Calculations on a BaScO3(110) slab in Pm-3m with r²SCAN yield a work function φ of 5.69 eV.
Calculations on a CaAu6(101) slab in C2/c with r²SCAN yield a work function φ of 4.47 eV.
With r²SCAN, we obtain for a rubidium manganate(102) slab in Pnma a work function φ of 3.40 eV.
Calculations on an Y4Se7(100) slab in P-42m with r2SCAN+rVV10 yield a work function φ of 3.75 eV.
With r²SCAN, we obtain for a Co3Al3Si4(211) slab in Im-3m (spin-restricted) a work function φ of 4.54 eV.
Calculations on a Nb2Cr2C3(0001) slab in R-3m (spin-restricted) with r2SCAN+rVV10 yield a work function φ of 4.39 eV.
With r²SCAN, we obtain for an YCuSi2(131) slab in Cmcm a work function φ of 3.95 eV.
Calculations on a CaGaGe(11-28) slab in P6_3/mmc with r²SCAN yield a work function φ of 3.86 eV.